r²SCAN-L run on V3Ba2O9 in P2_1 finished: calculated highest occupied to lowest unoccupied eigenvalue gap = 0.577 eV
r²SCAN run on PdKRbBr4 in Pmmm, substitutional I on the Br site, 1 in 16 finished: calculated highest occupied to lowest unoccupied eigenvalue gap = 1.431 eV